{"formula": "Au3Sn2Ge2", "sg": "C2/m", "xc": "GGA-PBEsol", "remark": "doubtful: it relaxed to a cell whose proportions differ from the given one's by over 8%", "θ_D from elastic constants [K]": 133.2}
{"formula": "NaLi2MoO3F3", "sg": "R3", "xc": "CHGNet 0.3.0 (machine-learned potential)", "θ_D from elastic constants [K]": 343.2}
{"formula": "BaPdZn2", "sg": "Cmcm", "xc": "GGA-PBEsol", "θ_D from elastic constants [K]": 205.7}
{"formula": "SrZn2F6", "sg": "C2/m", "xc": "LDA", "θ_D from elastic constants [K]": 253.0}
{"formula": "Cu2InSn", "sg": "Pmmn", "xc": "GGA-PBEsol", "θ_D from elastic constants [K]": 258.8}
{"formula": "AgCuAl2Se4", "sg": "I-42m", "xc": "GGA-PBEsol", "θ_D from elastic constants [K]": 251.1}
{"formula": "Sc4SbS2", "sg": "Cmcm", "xc": "GGA-PBEsol", "θ_D from elastic constants [K]": 396.2}
{"formula": "VPd2Au", "sg": "R3m", "xc": "GGA-PBEsol", "θ_D from elastic constants [K]": 277.9}
{"formula": "HfVMnSi2", "sg": "C2/m", "xc": "PET-OMat-S (machine-learned potential)", "θ_D from elastic constants [K]": 453.3}
{"formula": "Y2GaSnGe", "sg": "Cm", "xc": "MACE-MPA-0 (machine-learned potential)", "θ_D from elastic constants [K]": 271.1}
{"formula": "TlIn4I5", "sg": "Immm", "xc": "GGA-PBEsol", "θ_D from elastic constants [K]": 112.9}
{"formula": "VRuRh4", "sg": "P2/m", "xc": "GGA-PBEsol", "θ_D from elastic constants [K]": 522.2}